crystal; space group; case; theory; polarization anisotropy of the absorption onset with spin-orbit coupling [eV]; absorption coefficient at 589 nm with SOC [per μm]; solar cell efficiency limit η_max at 500 nm absorber thickness including spin-orbit interaction [%]; high-frequency dielectric constant in the independent-particle approximation with spin-orbit coupling
Li5Pb2Cl13; P-1; gap: HSE06, wavelength: 589, thickness: 500; r2SCAN with spin-orbit coupling, by independent particles and with the shift to HSE06's gap; 0.19; 0.00; 13.0; 3.75